Simulation summary

formula	space group	system	method	remark	result
Rb2KTeH	P4/mmm	+3% uniaxial strain along [100], other dimensions held	SevenNet-l3i5 (machine-learned potential)	-	strain energy Es 3.156 meV per atom; uniaxial stress (tension positive) 0.909 GPa
CaCo2SiSn	I4mm	-	HISS	without LO-TO splitting	maximum zone-center phonon frequency (no LO-TO splitting) 420 1/cm
tetragonal BiHf4Sb3Zn4	I4mm, No. 107	-	r²SCAN	-	formation energy per atom -0.33 eV/atom
rhombohedral Ba3In4O9	R3, No. 146	-	MACE-MPA-0+D3(BJ) (machine-learned potential)	-	K0 108 GPa
monoclinic Al4As4GaInP2	Cm, No. 8	using the InGaAl4P2Sb4 cell parameters	r²SCAN	-	avg. NN distance rNN 2.546 angstrom; average nearest-neighbor distance at the 4-coordinate As site 2.622 angstrom
tetragonal AgCo4CuNi6	I4/mmm, No. 139	-	MACE-MPA-0 (machine-learned potential)	-	polycrystalline transverse sound velocity 3.196 km/s; Debye temperature ΘD from the average sound velocity 468.7 K
LiBaSH	P4/nmm	-	r²SCAN	-	frequency of the lowest Γ-point optical mode (negative values denote imaginary frequencies) -164.7 1/cm; average electronic part of the relative permittivity 4.304; n∞ (orientational average) 2.075; birefringence Δn (ne − no) -0.052
rhombohedral Ge2NiPdSi2	R-3m, No. 166	-	OFR2	-	DOS within ~0.2 eV of EF 0.350 states/eV per atom
orthorhombic AlMo2Rh	Pmm2, No. 25	-	mBEEF	-	computed Eg 0.00 eV
KCdGaTe3	P1	-	DFT-LDA	doubtful: the gap is so narrow that the bands may be inverted	CBM effective mass 0.16 m0
cubic Laves phase Pd2Sr	Fd-3m, No. 227	-	optB86b-vdW	-	formation energy per atom -0.66 eV/atom
cubic Ag5Eu	F-43m, No. 216	-	HSE	-	magnetization M 1.25 μB/atom
trigonal AlAs2Ga5N4	P3m1, No. 156	-	WC	-	DOS within ~0.4 eV of EF 0.115 states/eV per atom
triclinic Bi2S6SbSc	P1, No. 1	-1.2% uniaxial deformation along [001]	r²SCAN	without LO-TO splitting	maximum zone-center phonon frequency (no LO-TO splitting) 357 1/cm
KVOBr3Cl	P1	-0.75% biaxial strain in the (001) plane	DSH	-	computed Eg 3.50 eV
tetragonal Cu2MoNi	P4/mmm, No. 123	using the MoRu2Ni cell parameters	r²SCAN	-	DOS within ~0.2 eV of EF 0.559 states/eV per atom; average band velocity magnitude at EF 3.106 10⁵ m/s; spin polarisation in the vicinity of the Fermi level -43.47 %; maximum local spin moment 1.575 Bohr magnetons